Calculated properties

Rh self-adatom on Rh(111) with 25 at.% Ti in the outermost layer by DFT (PBEsol) (remark: the added element's arrangement is assumed) -> distance to the nearest Rh atom (at the easiest hop's saddle) 2.39 Å, height above the clean surface's outermost atom (at the easiest hop's saddle) 1.90 Å, Bader charge (at the easiest hop's saddle) -0.17 e, magnitude of its Hirshfeld spin moment (at the easiest hop's saddle) 0.00 μB